| crystal | space group | system | experiment | method | calculated Eg^dir [eV] |
|---|---|---|---|---|---|
| rock-salt indium nitride | - | - | InN (P63mc): band gap 0.7 eV (300 K, direct) | SCAN | 1.155 |
| GeSi3 | R3m, rhombohedral | (0001) biaxial strain, ε = +3% | - | GW (G0W0 from PBE) | 0.880 |
| BaSnS2 | P21/c, monoclinic | uniaxially strained by +1% along [010] | unstrained BaSnS2 (monoclinic, P21/c): band gap 2.4 eV | HSE06@PBE | 2.345 |
| Ge3Si3N8 | R-3m, rhombohedral | uniaxially strained by +1.2% along [0001] | - | HSE06@PBE | 3.937 |
| matlockite-type BaFI | - | - | - | HSE06@PBE | 4.812 |
| Sn2PtS5Se | P3m1, trigonal | uniaxial strain ∥ [0001]: +1%, transverse dimensions constant | - | HSE06@PBE | 2.005 |
| GaAlPBi | Pmm2, orthorhombic | with the lattice vectors of GaAlPSb | - | DFT-HSE06 | 0.515 |
| cubic lead titanate | Pm-3m, cubic | relaxed from Pmmm | - | GW (G0W0 from PBE) | 2.842 |
| In2GeSiO7 | Cm, monoclinic | uniaxially strained by -1% along [100] | - | HSE06@PBE | 4.315 |
| Sn3GeO4 | Cm, monoclinic | pressure: 1 GPa | - | B3LYP | 2.902 |
| SnSi5Ge6 | C2, monoclinic | (010) biaxial strain, ε = -1% | - | HSE06@PBE | 0.961 |
| SnGe3SSe3 | Pm, monoclinic | uniaxially strained by +1.5% along [001] | - | GW (G0W0 from PBE) | 1.146 |
| cubic BaTiO3 | Pm-3m | +3% uniaxial strain along [111] | unstrained BaTiO3 (Pm-3m): band gap 3.41 eV (thermal gap from high-temperature equilibrium conductivity (above 600 C), conductivity minimum vs PO2) | HSE03 | 2.877 |
| CsInCl4 | P42/nmc, tetragonal | pressure: 2 GPa | - | DFT-PBEsol | 3.614 |
| Ba2ZrTiO6 | P4/mmm | +3% uniaxial strain along [110] | - | PBE0 | 4.016 |
| GeO (germanium monoxide) | P4/nmm, tetragonal | pressure: 1 GPa | - | GW (G0W0 from PBE) | 2.480 |